- bare β-Ga2O3(010), surface Ga atom (bonded to 4 O; 0.7 Å below the adsorbate-free surface's top heavy atom) beside reacted AsH3 (split into AsH2 (on Ga) and H (on O)), coverage 0.73 per nm²: r2SCAN ΔSCF on r2SCAN+rVV10 geometries (remark: its lab check passed, but had no case like this; the surface is metastable, as it has a lower form; its calibration, in a metal, may not carry over; other products may be lower) Ga 2p3/2 BE (vs. E_vac of the adsorbate-free surface, one-point calibration to experiment) 1124.05 eV